Compound & Symmetry & Case & Functional & Remark & Result \\
\hline
α-tellurium dioxide & P4$_1$2$_1$2 & substitutional Cr impurity at the Te site & DD-RSH-CAM & this method missed its lab check & lowest stable net charge -2 e \\
quartz (silica) & P3$_2$21 & Cu interstitial, charge 0, spin 1/2, about C2 symmetry, nucleus: O with 2 Si at 1.61 to 1.62 Å, 3.35 Å from the atom with the most spin, mean of 2 alike & r²SCAN on HSE06 geometries & this charge is never the stable one & ¹⁷O quadrupole coupling constant -5.24 MHz; net spin within the atom's Voronoi cell 0.011 electrons \\
migration of the O atom from a deeper site toward the Si-terminated (011) surface of IrSi & - & axes b < a < c, 1.3 O atoms/nm², from its most stable site 2.15 to 4.3 Å deep to that up to 2.15 Å deep & RPBE on rescaled rev-vdW-DF2 geometries & not checked against measurements; a whole plane shifted sideways, so it may depend on the slab's size & overall barrier height excluding zero-point energy 0.50 eV \\
gas-phase ion-pair formation e⁻ + NHiPr → MeCH=NH⁺ + CH3⁻ + e⁻ & - & parent molecule: isopropylaminyl radical & PBE0-D3(BJ)//ωB97X-D3(BJ) & not checked against measurements & 0 K thermochemical limit for the reaction 10.15 eV \\
[SnF(H$_2$O)$_3$]⁺ cation in water & - & distorted seesaw, singlet & ωB97M-V/SMD//B3LYP-D4 with no outer waters & - & bond order between tin and fluorine from Wiberg analysis 0.52; lowest Sn–OH2 Wiberg bond index 0.25; max. WBI(Sn–OH2) 0.32 \\
HfRuSb & F-43m & - & RPBE + Boltzmann transport with electron-phonon scattering & the same calculation in r2SCAN missed its lab check & phonon-limited electrical resistivity at 295 K 53.3 μΩ-cm; carrier mean free path of the electrons at 295 K, as the ρλ product over the electron-phonon resistivity 2.02 nm \\
InGaZnO$_4$ (amorphous, low density, 5.53 g/cm³) & - & O atom (bonded to 1 In, 2 Ga and 1 Zn; 3.94 Å from the defect) at an O vacancy (charge +2; the missing O was bonded to 2 In and 1 Zn; nearest metals In at 2.2 Å, In at 2.4 Å, Zn at 2.6 Å, Zn at 3.7 Å and Zn at 3.7 Å) & r²SCAN & not checked against measurements; a learned potential made the glass; without the cell's charged background, about 0.2 eV higher per unit of positive charge; with the core hole its sign may differ & initial-state chemical shift of the O 1s binding energy from its mean in the defect-free film 0.14 eV; O 1s binding energy shift in the initial-state approximation, relative to the same atom without the defect 0.20 eV \\
substitutional N on the O site in freestanding SnO monolayer & - & - & rev-vdW-DF2 & a lower bound, as the guest's own compounds aren't counted; not checked against measurements & formation energy of the neutral defect under Sn-rich conditions, with μ_N referenced to N$_2$ gas 1.54 eV; formation energy of the neutral defect under O-rich conditions, with μ_N referenced to N$_2$ gas 4.16 eV \\
2H-MoSe$_2$:Ta (P63/mmc, [Ta] = 6.7×10²⁰ cm⁻³, 4.17% of Mo sites) & - & neutral dopants periodically arranged in the layered bulk, cell fixed to the undoped r2SCAN+rVV10 one, spin-orbit interaction omitted & r²SCAN on r²SCAN+rVV10 geometries & not checked against measurements & shift of the valence band maximum on doping, referenced to the host atomic cores 0.062 eV; Bloch spectral weight of the VB edge 96 %; Ta character of the VBM 2.6 %; CBM energy of the doped crystal relative to the pristine CBM, after alignment at the host cores 0.035 eV; band-unfolding weight of the CBM state 97 %; atom-projected weight of Ta at the conduction band edge E$_C$ 0.4 % \\
gas-phase electron-impact dissociative ionization TaO$_2$F + e⁻ → O⁺ + TaOF + 2e⁻ & - & - & CCSD(T)//ωB97X-D3(BJ) & not checked against measurements & 0 K thermochemical limit for the reaction 20.27 eV \\
β-gallium oxide & C2/m & substitutional Cu impurity at the Ga site, charge 0, spin 1, on the Ga site with 6 O at a mean 2.00 Å, about Cs symmetry, nucleus: Cu with 6 O at 1.94 to 2.05 Å, part of the defect and with the most spin & PBEsol on HSE06 geometries & transition-metal guests' couplings missed their lab check; the orbital term is left out, and may be large & ⁶³Cu anisotropic HFCC T with A∥ = A$_{iso}$ + 2T -12.7 MHz \\
single Cu adatom at a close-packed step on Cu(100) with W in every other edge site & - & - & RPBE & the same calculation in r2SCAN+rVV10 missed its lab check on barriers; the added element's arrangement is assumed & upper-terrace diffusion barrier (hopping) 0.540 eV; energy barrier for hops parallel to the step, at its lower edge 0.235 eV; E$_a$ for step descent by hopping (initial state at the upper step edge) 0.471 eV; ESB for a descending hop (descent transition state relative to terrace transition state) -0.406 eV; step-descent barrier by exchange, from the upper step edge 0.209 eV; Ehrlich–Schwoebel barrier for exchange (step-descent saddle energy minus terrace saddle energy) -0.667 eV \\
gas-phase DI channel e⁻ + AsH(NH$_2$) → 2e⁻ + As(NH$_2$)⁺ + H & - & - & CCSD(T)//ωB97X-D3(BJ) & not checked against measurements & 0 K thermochemical limit for the reaction 10.37 eV \\
gas-phase electron-impact dissociative ionization InH$_3$(PH$_3$) + e⁻ → H⁺ + InH$_2$(PH$_3$) + 2e⁻ & - & - & CCSD(T)//ωB97X-D3(BJ) & not checked against measurements & 0 K thermochemical limit for the reaction 16.70 eV \\
amorphous 3:1:1 indium-gallium-zinc oxide & - & In atom (bonded to 4 O and 1 H; to 5 O without the defect; 1.94 Å from the defect) at an O vacancy holding one H (charge +1; as H on metal; the missing O was bonded to 2 In and 2 Zn; nearest metals Zn at 2.0 Å, In at 2.1 Å, In at 2.4 Å, Zn at 2.6 Å and Zn at 3.1 Å) & LAK on r²SCAN geometries & such values missed their lab check, which had only other elements; a learned potential made the glass & ¹¹⁵In nuclear quadrupole coupling constant (C_Q) -275 MHz \\
Si–H bond cleavage in the silicon cluster model SiH(SiH$_3$)$_2$-H by OH⁻ in aqueous solution & - & 6 extra explicit H2O, [etchant] = 1 M, associative pathway & ωB97M-V/SMD//B3LYP-D4 & this method missed its lab check & gas-phase electronic energy term in the Gibbs free energy barrier ΔG‡ at 25 °C 12.4 kJ/mol; implicit-solvent correction to the activation free energy at 25 °C 11.2 kJ/mol; ZPE contribution to ΔG‡ at 25 °C -4.0 kJ/mol; thermal enthalpy term in the activation free energy at 25 °C 1.7 kJ/mol; entropic contribution (−TΔS‡) to the Gibbs free energy of activation at 25 °C 47.8 kJ/mol \\